Calculated properties

According to r2SCAN+rVV10, Ca₃SbTe [No. 156] has an E_f of -1.2 eV/atom.

At the r²SCAN level, PtRe [No. 166] shows a computed electronic band gap of 0.0 eV.

At the PBE0 level, O₁₀RbV₄ [No. 2] (remark: the magnetic order is undecided) shows a magnetization M of 0.0 μB per atom.

According to r²SCAN, Al₇Co₈Zn (210) [No. 221] has a surface energy σ of 2.6 J m⁻².